DFT results

Tl3CrSe4 [I-43m] by r2SCAN+rVV10 -> stiffness coefficient c11 50.0 GPa, stiffness coefficient c12 19.2 GPa, stiffness coefficient c44 6.2 GPa
Pd7 Se4 [P21212, orthorhombic] by DFT-r2SCAN -> stiffness coefficient c11 137 GPa, stiffness coefficient c12 87.5 GPa, stiffness coefficient c13 122 GPa, stiffness coefficient c22 144 GPa, stiffness coefficient c23 127 GPa, stiffness coefficient c33 192 GPa